zirconium chloronitride, Se(Cl) in a sheet, on 1 of 8 sublattice sites | GGA-PBE (remark: doubtful) | work function 6.6 eV
V₂CO₂ (#119), sheet, 3-layer slab | PBE+D3(BJ) | work function 5.3 eV
(001) FeB-type titanium monosilicide surface (#62), 5.0-Å-thick slab | GGA-PBE | work function 4.3 eV
(112̄0) PbSiGe₂ surface (#160), 6.3-Å-thick slab | GGA-PBEsol | work function 4.2 eV
Ta2BP, (11-20) film, about 8 Å thick (on the ordered crystal's own axes) | GGA-PBEsol | work function 4.5 eV
(100) VMoCo₂Si₂ surface (#31), 5.3-Å-thick slab | DFT-LDA | work function 5.0 eV
TiW (Cmmm), (010) surface, 6.8 Å film | GGA-PBE | work function 4.7 eV
(101̄1) aluminium diboride surface (#191), 12.2-Å-thick slab | WC | work function 4.5 eV
VAsBr (#156), sheet, 2-layer slab | DFT-LDA (remark: doubtful) | work function 4.1 eV
(0001) EuCd₂As₂ surface (#164), 14.2-Å-thick slab | GGA-PBEsol | work function 3.4 eV
rock-salt ZrC (Fm-3m), (110) surface, 6.6 Å film | DFT-LDA | work function 3.4 eV; vs experiment: ZrC (Fm-3m): work function 3.8 eV
(101̄0) Hf₂CN surface (#164), 8.2-Å-thick slab | r2SCAN meta-GGA | work function 3.5 eV
(100) IrNiGaBi surface (#31), 5.9-Å-thick slab | r2SCAN meta-GGA | work function 4.5 eV
(100) WTiO₄ surface (#119), 7.9-Å-thick slab | GGA-PBE | work function 3.9 eV
(010) TaNbCN surface (#8), 6.0-Å-thick slab | GGA-PBE | work function 4.2 eV
Au2Cu3 (C2/m), (001) surface, 5.6 Å film | PW91 | work function 4.5 eV
(110) NiFe surface (#123), 5.1-Å-thick slab | GGA-PBEsol | work function 4.7 eV
(100) Ni₄GeSi surface (#31), 5.6-Å-thick slab | DFT-LDA | work function 5.0 eV
(112̄0) ZrVWC₂ surface (#160), 7.7-Å-thick slab | GGA-PBEsol | work function 3.6 eV
γ-TiCu (P4/nmm), (100) surface, 9.4 Å film | GGA-PBEsol | work function 3.1 eV
(100) Si₂CGe surface (#31), 5.1-Å-thick slab | DFT-LDA | work function 4.9 eV
(110) TiMg surface (#221), 9.4-Å-thick slab | GGA-PBE | work function 3.0 eV
calcium pernitride, (100) film, thickness of about 9 Å, with substitution of the outermost Ca by Mg | GGA-PBE | work function 2.9 eV
MnSSe (#10), sheet, 1-layer | rev-vdW-DF2 | work function 5.5 eV